DFT results

Task: estimate the HSE06 on r2SCAN geometries result for a Zn atom (bonded to 5 O; 3.97 Å from the defect) at interstitial H (charge -1; as H on metal; nearest metals Zn at 1.7 Å, In at 1.9 Å, Zn at 2.4 Å, In at 3.1 Å and Ga at 3.5 Å) in InGaZnO4 with an amorphous structure (remark: such values missed their lab check; a learned potential made the glass; usually not the lowest form at this charge).
Answer: quadrupole coupling C_Q of ⁶⁷Zn 21.6 MHz